crystal  system  method  remark  result
elementary step CH2C(O)CC(C)O* + * → CH2C(C)O* + CCO* on Mo(110)  -  harmonic transition-state theory on optB88-vdW//rev-vdW-DF2  the same calculation in rev-vdW-DF2 missed its lab check on barriers  lg(k_fwd/s⁻¹) at 200 °C 7.6; lg(k_fwd/s⁻¹) at 300 °C 8.7; lg(k_fwd/s⁻¹) at 400 °C 9.5; log10 of the reverse rate constant in s⁻¹ at 300 °C, per site at unit coverages 4.0
H3PO4-assisted hydrolysis of the Si–N bond in the silicon nitride cluster model Si(NH2)3-NHSiF3 in aqueous solution  explicit solvation by 3 further H2O, 1 mol dm⁻³ etchant, by an associative mechanism  ωB97M-V/SMD//B3LYP-D4  this method missed its lab check  electronic energy change from the isolated reactants to the product complex -173.2 kJ mol⁻¹
CHC(ads) layer on TiSi(210) (Si-term., b < c < a)  lateral cell area: 0.97 nm²  rev-vdW-DF2  the surface itself rearranges; lies above a mixture of thinner and denser layers in rev-vdW-DF2  eΦ at an adsorbate coverage of 5.1 per nm² 4.29 eV; mean net charge per adsorbate from Bader analysis, coverage 5.1 per nm² -1.91 e
an isolated pair of neutral Si and Pd atoms  lowest electronic state found, spin-unrestricted  scalar-relativistic r²SCAN  -  ⟨S**2⟩ at r = 0.2 Å 0.00; ⟨S**2⟩ at r = 0.25 Å 0.00; ⟨S**2⟩ at r = 0.3 Å 0.00; ⟨S**2⟩ at r = 0.35 Å 2.01; ⟨S**2⟩ at r = 0.4 Å 2.01; ⟨S**2⟩ at r = 0.45 Å 2.01
clean m-HfO2(-111)  C atom (bonded to 3 H and O) of intact adsorbed MeOH, surface coverage 0.76 nm⁻²  r²SCAN ΔSCF on r²SCAN+rVV10 geometries  not checked against measurements  C 1s core-level shift (CLS) with respect to carbon bonded to 3 H and one O in the free methanol molecule -0.68 eV; initial-state part of the C 1s shift (relative to C bonded to 3 H and O in gaseous MeOH) 0.84 eV; final-state (screening) part of the C 1s shift (relative to C bonded to 3 H and O in gaseous MeOH) -1.52 eV
gaseous HfI4  10 Pa partial pressure, N2 buffer gas at 100 Pa  r²SCAN-D4//PBE0-D3(BJ)  not checked against measurements  lg of the equilibrium fraction of formula units occurring as monomers at 100 °C 0.0; lg of the equilibrium fraction of formula units occurring as monomers at 200 °C 0.0; lg of the equilibrium fraction of formula units occurring as monomers at 300 °C 0.0; lg of the equilibrium fraction of formula units occurring as monomers at 400 °C 0.0
Ga0.75Sc0.25N in the flat-layer P6_3/mmc-type hexagonal structure (planarity imposed), 4.17% of cation sites occupied by Y  zero external stress, random alloy modelled by one Ga34Sc12Y2N48 SQS  r²SCAN  not checked against measurements  unit-cell edge length a 3.447 Å; c-axis lattice parameter 4.613 Å
thermal atomic layer deposition of Ru on Ru(0001) from Ru(chd)(CO)3 and NH3, with the metal precursor dosed first  doses: 10 Pa for 2 s then 100 Pa for 10 s, with 5 s purges, chd: 1,3-cyclohexadiene  a mean-field microkinetic model on RPBE//rev-vdW-DF2 (worse than guessing on published processes)  this model missed its lab check; the model has no sink for the precursor's carbon, so any that stays limits growth; unlimited, CVD-like growth from an endless supply of gas  net number of Ru atoms deposited per unit area per cycle at 100 °C 0.80 atoms/nm²; net number of Ru atoms deposited per unit area per cycle at 200 °C 150 atoms/nm²